Within transition-state theory on optB88-vdW//r²SCAN+rVV10, the reaction [C4H9S]* + Ru(PhEt)(Et-chd) → [C4H9S]Ru(PhEt)* + Et-chd (Ru(PhEt)(Et-chd) = (1-ethyl-1,4-cyclohexadiene)(ethylbenzene)ruthenium) at a full inhibitor layer of butanethiol (bound by BuSH → C4H9S* + ½ H2; 6.1 per nm²), less one molecule per cell, on clean Cu(111) surface (surface cell area 1.48 nm², p = 10 Pa) (remark: not checked against measurements; from a constrained structure, not a true saddle; its electronic state is in doubt; the final products' energy is unknown; with estimated vibrations) is found to have a log10 of the net rate per site in s⁻¹ at 150 °C, for this reaction in the absence of competing ones of -35.0, a log10 of the net rate per site in s⁻¹ at 250 °C, for this reaction in the absence of competing ones of -28.2 and a log10 of the net rate per site in s⁻¹ at 350 °C, for this reaction in the absence of competing ones of -23.6.
The reaction N-H* + HfCp(NMe2)3 → N-Hf(C5H5)(NMe2)2* + HNMe2 (HfCp(NMe2)3 = (cyclopentadienyl)tris(dimethylamido)hafnium) on TiN(111), with a full layer of NH in the places of the next N (0.93 nm² cell, gas at 10 Pa) was studied in transition-state theory on rev-vdW-DF2//r²SCAN+rVV10 (remark: this method missed its lab check on sticking probabilities; a higher saddle may lie on the way; crowded by its periodic images; the saddle covers only part of the step), where its log10 of the net rate per site in s⁻¹ at 150 °C, for this reaction in the absence of competing ones equals -18.3, its log10 of the net rate per site in s⁻¹ at 250 °C, for this reaction in the absence of competing ones equals -15.9, its log10 of the net rate per site in s⁻¹ at 350 °C, for this reaction in the absence of competing ones equals -14.2 and its log10 of the net rate per site in s⁻¹ at 450 °C, for this reaction in the absence of competing ones equals -13.0.
The reaction ZrCp(NMe2)3 → C11H22N3Zr* + H* (by C-H scission; ZrCp(NMe2)3 = (cyclopentadienyl)tris(dimethylamido)zirconium) at a full inhibitor layer of (dimethylamino)trimethylsilane (bound by SiMe3(NMe2) → SiC5H14N* + ½ H2; 2.0 per nm²) on clean W(110) surface (surface cell area 1.48 nm², p = 10 Pa) was studied in transition-state theory on rev-vdW-DF2//r²SCAN+rVV10 (remark: not checked against measurements; a product has no bond to the surface, and might desorb; assumes that the H is carried off; with estimated vibrations), where its log10 of the net rate per site in s⁻¹ at 150 °C, for this reaction in the absence of competing ones equals -17.1, its log10 of the net rate per site in s⁻¹ at 250 °C, for this reaction in the absence of competing ones equals -15.3 and its log10 of the net rate per site in s⁻¹ at 350 °C, for this reaction in the absence of competing ones equals -13.9.
The reaction C4H12NOSi* + H* → C4H13NOSi at a full inhibitor layer of bis(dimethylamino)dimethylsilane (bound by SiMe2(NMe2)2 + H* → SiC4H12N* + C2H7N; 1.9 per nm²) on disordered RuO2 layer on Ru(0001), with 3.8 OH per nm² (a model of ruthenium's native oxide) (lateral cell area: 1.57 nm²) was studied in transition-state theory on optB88-vdW//r²SCAN+rVV10 (remark: r2SCAN+rVV10 missed its lab check on layers' densities and losses; its electronic state is in doubt; one patch of a glass that a learned potential made; the loss may only thin the layer), where its log10 of the net rate per site in s⁻¹ at 150 °C, for this reaction in the absence of competing ones equals -4.0, its log10 of the net rate per site in s⁻¹ at 250 °C, for this reaction in the absence of competing ones equals 0.6, its log10 of the net rate per site in s⁻¹ at 350 °C, for this reaction in the absence of competing ones equals 3.7 and its log10 of the net rate per site in s⁻¹ at 450 °C, for this reaction in the absence of competing ones equals 5.9.